Within GGA-PBEsol, a Rb substitutional on K in KNi₂Se₂ (I4/mmm, No. 139) (1 in every 5 substituted) (remark: doubtful) is found to have a lattice constant c of 12.92 Å.

Co substituting for Si (next to 2 C) in Si3C (P-4m2) (1 in 24) was studied in GGA-PBE, where its lattice constant c equals 5.173 Å, its mean distance from the doped site to its 2 nearest neighbours equals 2.034 Å and its change in volume per atom equals -3.235 %.

Within GGA-PBE, an In-on-Ge substitution (In_{Ge}) (site 7 of 8) in SnGe4Si (#156) (1 in 24) (remark: doubtful) is found to have a lattice constant c of 20.37 Å and a change in volume per atom of 1.375 %.

Within GGA-PBEsol, Si substituting for In in corundum-type In2O3 (R-3c) (25% Si) (remark: doubtful) is found to have a lattice constant c of 14.36 Å.

Pt substituting for Fe in CdFe2O4 (I41/amd) (1 in 8) was studied in GGA-PBEsol (remark: doubtful), where its lattice constant c equals 8.885 Å and its mean distance from the doped site to its 6 nearest neighbours equals 2.025 Å.

Within GGA-PBEsol, CrPtTe2 (#164) is found to have a lattice constant c of 5.572 Å, a density of 9.880 g/cm³, a mean distance to the nearest neighbour of 2.764 Å and a shortest distance between two atoms of 2.757 Å.

Within GGA-PBE, AgBiO2 (#166) (remark: doubtful) is found to have a lattice constant c of 19.21 Å.

BaAgCuO2 (C2/c) was studied in GGA-PBE (remark: doubtful), where its lattice constant c equals 6.512 Å.

A F-on-O substitution (F_{O}) (next to 2 Mn) in Ba2MnFeO6 (#123) (16.7% F) was studied in GGA-PBEsol, where its lattice constant c equals 7.820 Å, its mean distance from the doped site to its 2 nearest neighbours equals 2.016 Å and its change in volume per atom equals 3.986 %.

Within GGA-PBE, BaCa2NSb (P4/mmm) (remark: doubtful) is found to have a lattice constant c of 5.441 Å.

A Nb-on-Ta substitution (Nb_{Ta}) in TaP (#109) (1 in 18) was studied in r2SCAN meta-GGA (remark: doubtful: the k-mesh, or the interpolation on it, may be too coarse), where its lattice constant c equals 11.45 Å.

Within GGA-PBEsol, a N-on-O substitution (N_{O}) (next to 1 W) in ordered W0.5Mo0.5O3 (#99) (16.7% N) (remark: doubtful) is found to have a lattice constant c of 3.986 Å and a mean distance from the doped site to its nearest neighbour of 1.803 Å.

Within GGA-PBE, a Si-on-As substitution (Si_{As}) (site 2 of 2) in In6PAs4Sb (#146) (1 in 8) (remark: doubtful) is found to have a lattice constant c of 21.64 Å.

Within GGA-PBE, ordered HfGe0.5Si0.5O4 (#82) (remark: doubtful) is found to have a lattice constant c of 10.56 Å.

Within rev-vdW-DF2, a Bi-on-Sb substitution (Bi_{Sb}) (next to 6 Te) in GeSb2STe3 (#160) (1 in 8) (remark: doubtful) is found to have a lattice constant c of 39.92 Å.

Within GGA-PBE, In substituting for Hg (next to 4 S) in Cd3Hg2S4Se (R3m) (25% In) (remark: doubtful) is found to have a lattice constant c of 51.95 Å.